A15 V$_{3}$Co, Fe atom occupying a vanadium lattice site (Fe$_{\mathrm{V}}$), on 1 of 24 sublattice sites; r2SCAN-L (remark: doubtful: the average over energy may be far from the value at the Fermi level itself, and can even change the other way); density of states within about 0.4 eV of the Fermi level: 1.103 states/eV per atom
trigonal NbGaF$_{6}$ (P312, trigonal); HISS; calculated widest gap near the Fermi level: 4.597 eV; calculated gap between filled and empty levels: 4.597 eV
PtPd2Al (I4/mcm); r2SCAN+rVV10; density of states within about 0.4 eV of the Fermi level: 0.543 states/eV per atom
CsCl-type VRu, Pt atom occupying a vanadium lattice site (Pt$_{\mathrm{V}}$), on 1 of 16 sublattice sites; r²SCAN; density of states within about 0.4 eV of the Fermi level: 1.163 states/eV per atom
cubic FeRh$_{2}$In (Fm$\bar{3}$m, cubic), (110) facet, 8.7 Å thick film; HSE12s; magnetic moment: 1.24 μB per atom
orthorhombic CsH$_{2}$I (Pmmn, orthorhombic), (100) facet, 10.8 Å thick film; PBEsol; share of 589 nm light that the free film absorbs: 0.000 %; share of 193 nm light that the free film absorbs: 12.14 %
rhombohedral CaZnSbH (R$\bar{3}$m, rhombohedral), (11$\bar{2}$0) facet, 4.3 Å thick film; optB88-vdW; electron affinity: 2.79 eV
rhombohedral LiIrPb$_{2}$O$_{6}$ (R3, rhombohedral); vdW-DF3-opt1; density of states within about 0.4 eV of the Fermi level: 0.378 states/eV per atom
orthorhombic FrHPo (Amm2, orthorhombic), (010) facet, 6.2 Å thick film; HSE06; calculated smallest direct gap: 0.940 eV
monoclinic Nb$_{2}$W$_{2}$Mo$_{3}$ (C2/m, monoclinic), (100) facet, 14.9 Å thick film; HSE03+SOC; calculated band gap: 0.00 eV
L12 MnPt3 (Pm-3m); r²SCAN; density of states within about 0.4 eV of the Fermi level: 0.661 states/eV per atom; spin polarisation near the Fermi level: 13.95 %; largest spin moment on one atom: 3.982 μB; vs experiment: ordered moment = 3.6 μB (for Mn)
orthorhombic Ti$_{5}$MnIr$_{6}$ (Immm, orthorhombic), neutral Ir vacancy defect (Vac$_{\mathrm{Ir}}$) (13-fold site), 24-atom supercell; PBEsol+DMFT; largest lasting moment of a d shell in the paramagnet: 1.875 μB; largest instantaneous moment of a d shell: 2.650 μB